At the optB88-vdW//rev-vdW-DF2 level, the reaction SiCl2I2* → SiCl2I* + I* on Si-terminated MnP-type RhSi(011) (axes b < a < c) (remark: not checked against measurements) shows a ΔE_rxn (species adsorbed separately) of -1.43 eV.
At the B2GP-PLYP-D3(BJ)//ωB97X-D3(BJ) level, gas-phase NH2⁺ formation via e⁻ + Mo(NH2)2 → Mo(NH2) + NH2⁺ + 2e⁻ (remark: not checked against measurements; a structure keeps a stray imaginary mode) shows a thermodynamic threshold energy at 0 K of 14.75 eV.
At the r2SCAN+rVV10 level, the reaction [C3H7O]* + Hf(NMe2)4 → NMe2* + [C3H7O]Hf(NMe2)3 (Hf(NMe2)4 = tetrakis(dimethylamido)hafnium) at a full inhibitor layer of isopropanol (bound by iPrOH → C3H7O* + ½ H2; 3.8 per nm²) on clean Ru(0001) (surface cell area 1.57 nm²) shows a Hf–O distance between the reacting atoms in the transition state of 2.01 Å, a Hf–N distance between the reacting atoms in the transition state of 2.40 Å and a N–Ru distance between the reacting atoms in the transition state of 3.15 Å.
At the RPBE on rescaled rev-vdW-DF2 geometries level, a layer of atomic O on the Rh(100) surface (10.4 at./nm² of O) (remark: the same calculation in rev-vdW-DF2 missed its lab check on pure metals; the layer reconstructs the surface, and other reconstructions may be lower) shows a mean adsorption energy per O atom (O taken from gaseous H2O minus H2, negative if exothermic) of 0.98 eV.
According to B2GP-PLYP-D3(BJ)//ωB97X-D3(BJ), the gas-phase DEA reaction MgHCl + e⁻ → MgCl⁻ + H (remark: not checked against measurements) has a thermodynamic threshold energy at 0 K of 1.34 eV.
According to GGA-PBEsol, tetragonal (P42/nmc) HfO2 with V on 6.25% of the cation sites and N on 3.12% of the anion sites (stress-free, one quasi-random Hf30V2O62N2 cell) (remark: the same calculation in r2SCAN+rVV10 missed its lab check; the tetragonal cell is distorted, and is tetragonal only on average; functionals disagree widely) has a ⟨ε^S⟩, static relative permittivity of 46.3, a smallest principal static relative permittivity, strain-clamped of 21.6, a second-largest principal static permittivity at constant strain of 55.0 and a largest eigenvalue of the static dielectric tensor at fixed strain of 62.2.
According to LAK on r2SCAN geometries, a Ga atom (neighbours O at 1.85, 1.86, 1.88 and 1.90 Å; nearest metal Ga at 2.85 Å; 1.86 Å from the defect) at an O vacancy (charge +1; the missing O was bonded to 3 Ga; nearest metals Ga at 1.7 Å, Ga at 1.9 Å, Ga at 2.0 Å, Ga at 3.1 Å and Ga at 3.4 Å) in amorphous Ga2O3 (a-Ga2O3) (remark: a learned potential made the glass; this form is never the stable one in HSE06) has a spin-up minus spin-down s-electron count in the atomic PAW sphere of 0.011 electrons, an on-site p spin magnetisation within the PAW radius of 0.008 electrons and a net spin of d character in the atom's projector augmented-wave sphere of 0.007 electrons.
At the HSE level, a Si atom (bonded to 1 O at 1.64 Å, 2 N at 1.71 to 1.76 Å and 1 Si at 2.40 Å; bonded to the added O; 0.5 Å into the amorphous Si3N4 from the interface) at an N dangling bond (backed by two Si) with O in place of the N (charge 0; 0.6 Å into the amorphous Si3N4 from the interface) in a stack of Si3N4/Si(001) interface (remark: one small model of the interface) shows a q_IAO(Si) in the ground state of 1.23 e.
At the rev-vdW-DF2 level, a 3-layer stack of H-MoTe2 in AbA BcB CaC stacking (registry given bottom first, anions in caps, applied Ez = D/ε0 with z pointing up, frozen ions) (remark: not checked against measurements) shows a calculated band gap under an applied electric field of 2 V/nm of 0.714 eV.
According to ωB97X-D3(BJ), gaseous Ta(OEt)2 (name: diethoxotantalum) (remark: a ground state's spin is unsure) has a Ta–O distance (center to ligand) of 1.867 Å and an oxygen–tantalum–oxygen angle of 175 degrees.
According to scalar-relativistic r2SCAN, an isolated neutral Y–Pd atom pair (pair energy minus the sum of the isolated-atom energies, lowest state found) (remark: not checked against measurements) has an energy relative to the separated atoms at R = 0.3 Å of 10662.9 eV, an energy relative to the separated atoms at R = 0.35 Å of 7268.5 eV, an energy relative to the separated atoms at R = 0.4 Å of 5134.7 eV, an energy relative to the separated atoms at R = 0.45 Å of 3607.2 eV, an energy relative to the separated atoms at R = 0.5 Å of 2608.5 eV and an energy relative to the separated atoms at R = 0.6 Å of 1477.3 eV.
At the PBEsol ΔSCF on r2SCAN+rVV10 geometries level, a surface Al atom (bonded to 5 O; 1.4 Å below the adsorbate-free surface's top heavy atom) beside the adsorbed product of the step O-MoF5* + H2O → O-MoF4(OH)* + HF (earlier: MoF6 binds at O-H and loses F as HF) on hydroxylated α-Al2O3(0001) termination with 15.3 μ-OH/nm² (surface coverage 0.73 nm⁻²) (remark: its lab check passed, but had no case like this; its calibration, in a metal, may not carry over; the product may have lower forms) shows an Al 2p3/2 binding energy (referenced to the vacuum level of the adsorbate-free surface, calibrated to one measured line) of 77.81 eV.